Simulation summary

Calculations on substitutional Lu on the Sc site in a sheet of ScOBr (1 of 8 replaced) with N12 yield an ionization energy of 7.03 eV.
With LAK, we obtain for substitutional Pb on the Nb site in cubic Laves phase NbCr₂ (1 of 8 replaced) a density of states within about 0.4 eV of the Fermi level of 0.818 states/eV per atom.
Calculations on a neutral Sc vacancy (8-fold site) in Sc₄BiAs₂ (scandium bismuth arsenide) in P2₁/m (28 atoms/cell) with r2SCAN meta-GGA yield a density of states within about 0.4 eV of the Fermi level of 0.619 states/eV per atom.
Calculations on substitutional vanadium on the Ga site in wurtzite GaP (1 of 18 replaced) with r2SCAN+D3(BJ) yield a net spin moment of the cell of 2 μB and a largest spin moment on one atom of 1.761 μB.
With MACE-MPA-0 (machine-learned potential), we obtain for Au substituting for Pt (12-fold site) in CoPt2 in P-62m (1 in 18) a substitution energy of 0.66 eV.
With r2SCAN meta-GGA, we obtain for K₂Sn₄Se₅S₃ in P1 a hole mass (harmonic mean over directions) of 2.450 m_e and an energy of mixing from KSn2Se4 and KSn2S4 in the Cm structure of 2.462 meV/atom.
Calculations on CoPt3Ni2 in Cmmm with PET-OMat-S (machine-learned potential) (remark: without LO-TO splitting) yield a highest zone-center phonon of 236 cm⁻¹.
With PET-MAD-S 1.6 (machine-learned potential), we obtain for intermetallic ZrW₄Mo₅ in P4/mmm a volume of 16.5 Å³ per atom.
With r2SCAN+D3(BJ)-ATM, we obtain for the (110) facet of HfMoO₄ (hafnium molybdenum oxide) in I4₁/amd (5.3 Å slab) a surface energy of 2.06 J/m².
Calculations on intermetallic ScWCr₄ in F-43m with HSE06 hybrid DFT yield a formation energy of 0.80 eV per atom.
Calculations on a neutral Mg-on-Mo antisite in MgMoF5 in C2/c (28-atom cell, from the pure elements) with DFT-LDA (remark: not the ground state; doubtful: it includes the strain energy of another functional's geometry) yield a formation energy of -5.57 eV.
Calculations on the (10-10) surface of In2PSb in P-3m1 (3.4 Å film) with TM (remark: doubtful: it includes the strain energy of another functional's geometry) yield a surface energy of 0.62 J/m².
With r2SCAN meta-GGA, we obtain for the (100) surface of SrPtGa3 in I4mm (8.7 Å film) a mean distance to the nearest neighbour of 2.661 Å, a distance between the film's outermost nuclei of 6.814 Å and a shortest distance between two atoms of 2.480 Å.
Calculations on substitutional Nb on the Zr site (site 3 of 6) in Zr₆O₁₁ (zirconium oxide) in Pmm2 (16.7% Nb doping) with GAM yield a net spin moment of the cell of 1 μB and a largest spin moment on one atom of 0.839 μB.
Calculations on substitutional Te on the P site (site 2 of 2) in HgP₂ (mercury phosphide) in Cm (1 of 24 replaced) with r2SCAN meta-GGA (remark: doubtful: it includes the strain energy of another functional's geometry) yield a substitution energy of 1.33 eV.
With HSE06 hybrid DFT, we obtain for intermetallic MgRuNiGa in F-43m a density of states within about 0.2 eV of the Fermi level of 0.294 states/eV per atom and a mean Fermi velocity of 7.613 10⁵ m/s.